orthorhombic molybdenum mononitride (MoN) (Pnma, No. 62), vanadium diffusion by exchange with a vacancy, on the Mo site, paired with a V_Mo, axes b < c < a | RPBE on r2SCAN geometries (remark: not checked against measurements; the perfect host can distort, which makes this less sure) | solute-vacancy binding energy (positive if they attract) -0.04 eV
hexagonal pentatitanium trisilicide (Ti5Si3) (P63/mcm, No. 193), La diffusion by exchange with a vacancy, substitutional on the Ti site, paired with V_Ti | DFT (r2SCAN) (remark: not checked against measurements) | solute-vacancy binding energy (positive if they attract) 0.63 eV
hexagonal titanium diboride (TiB2) (P6/mmm, No. 191), Zr diffusion by exchange with a vacancy, substitutional on the Ti site, paired with V_Ti | DFT (r2SCAN) (remark: not checked against measurements; may not be converged with the cell's size) | solute-vacancy binding energy (positive if they attract) 0.03 eV
cubic hafnium carbide (HfC) (Fm-3m, No. 225), Cd diffusion by exchange with a vacancy, substitutional on the Hf site, paired with V_Hf | PBEsol on r2SCAN geometries (remark: not checked against measurements; a lower resting form isn't counted) | solute-vacancy binding energy (positive if they attract) 2.43 eV
hexagonal niobium disilicide (NbSi2) (P6222, No. 180), Cu diffusion by exchange with a vacancy, substitutional on the Si site, paired with V_Si | RPBE on r2SCAN geometries (remark: not checked against measurements) | solute-vacancy binding energy (positive if they attract) -0.08 eV
NbN (P-6m2), Be migration by the vacancy mechanism, on N's site, paired with a vacancy of N | DFT (r2SCAN) (remark: not checked against measurements) | solute-vacancy binding energy (positive if they attract) 0.46 eV
orthorhombic titanium disilicide (TiSi2) (Fddd, No. 70), Ca diffusion by exchange with a vacancy, Si-site substitutional–vacancy pair, vacancy also on the Si site, a shortest and c longest axis | DFT (r2SCAN) (remark: not checked against measurements) | solute-vacancy binding energy (positive if they attract) 1.45 eV
hexagonal tantalum diboride (TaB2) (P6/mmm, No. 191), Ti diffusion by exchange with a vacancy, substitutional on the Ta site, paired with V_Ta | DFT (r2SCAN) (remark: not checked against measurements; the ideal crystal is unstable in this method) | solute-vacancy binding energy (positive if they attract) -0.02 eV
cubic platinum dialuminide (PtAl2) (Fm-3m, No. 225), Mg diffusion by exchange with a vacancy, substitutional on the Al site, paired with V_Al | DFT (r2SCAN) (remark: not checked against measurements) | solute-vacancy binding energy (positive if they attract) 0.07 eV
orthorhombic iridium monosilicide (IrSi) (Pnma, No. 62), Zn diffusion by exchange with a vacancy, at a Si lattice site with a paired Si vacancy, cell axes ordered b < a < c | optB86b-vdW on r2SCAN geometries (remark: not checked against measurements) | solute-vacancy binding energy (positive if they attract) 0.19 eV
hexagonal vanadium aluminum carbide (V2AlC) (P63/mmc, No. 194), Bi diffusion by exchange with a vacancy, substitutional on the Al site, paired with V_Al | optB86b-vdW on r2SCAN geometries (remark: not checked against measurements; may not be converged with the cell's size) | solute-vacancy binding energy (positive if they attract) 0.62 eV
hexagonal hafnium diboride (HfB2) (P6/mmm, No. 191), Na diffusion by exchange with a vacancy, substitutional on the Hf site, paired with V_Hf | PBEsol on r2SCAN geometries (remark: not checked against measurements; may not be converged with the cell's size) | solute-vacancy binding energy (positive if they attract) -0.56 eV
cubic nickel disilicide (NiSi2) (Fm-3m, No. 225), Ca diffusion by exchange with a vacancy, substitutional on the Si site, paired with V_Si | RPBE on r2SCAN geometries (remark: not checked against measurements) | solute-vacancy binding energy (positive if they attract) 1.16 eV
cubic purple plague (AuAl2) (Fm-3m, No. 225), Y diffusion by exchange with a vacancy, substitutional on the Al site, paired with V_Al | DFT (r2SCAN) (remark: not checked against measurements; may not be converged with the cell's size) | solute-vacancy binding energy (positive if they attract) 0.70 eV
tetragonal Nb4N3 (I4/mmm, No. 139), Hf diffusion by exchange with a vacancy, substitutional on the Nb site, paired with V_Nb | optB86b-vdW on r2SCAN geometries (remark: not checked against measurements) | solute-vacancy binding energy (positive if they attract) 0.08 eV
cubic trimolybdenum silicide (Mo3Si) (Pm-3n, No. 223), Pt diffusion by exchange with a vacancy, substitutional on the Mo site, paired with V_Mo | PBEsol on r2SCAN geometries (remark: not checked against measurements) | solute-vacancy binding energy (positive if they attract) 1.27 eV
VN (P-6m2), Mn migration by the vacancy mechanism, on V's site, paired with a vacancy of V | DFT (r2SCAN) (remark: not checked against measurements) | solute-vacancy binding energy (positive if they attract) 0.24 eV
RhSi (Pnma), Pt migration by the vacancy mechanism, on Rh's site, paired with a vacancy of Rh, axes b < a < c | RPBE on r2SCAN geometries (remark: not checked against measurements) | solute-vacancy binding energy (positive if they attract) 0.18 eV
hexagonal tantalum nitride (TaN) (P-6m2, No. 187), Cd diffusion by exchange with a vacancy, substitutional on the N site, paired with V_N | PBEsol on r2SCAN geometries (remark: not checked against measurements; may not be converged with the cell's size; a structure wasn't relaxed in its final electronic state; the host rearranges differently round the pair and the lone vacancy) | solute-vacancy binding energy (positive if they attract) 0.82 eV
trigonal ditungsten carbide (W2C) (P-31m, No. 162), Rh diffusion by exchange with a vacancy, substitutional on the W site, paired with V_W | optB86b-vdW on r2SCAN geometries (remark: not checked against measurements) | solute-vacancy binding energy (positive if they attract) 0.35 eV
TiC (Fm-3m), Bi migration by the vacancy mechanism, on C's site, paired with a vacancy of C | RPBE on r2SCAN geometries (remark: not checked against measurements) | solute-vacancy binding energy (positive if they attract) 0.16 eV
tetragonal niobium trialuminide (NbAl3) (I4/mmm, No. 139), La diffusion by exchange with a vacancy, substitutional on the Al site, paired with V_Al | optB86b-vdW on r2SCAN geometries (remark: not checked against measurements) | solute-vacancy binding energy (positive if they attract) 1.20 eV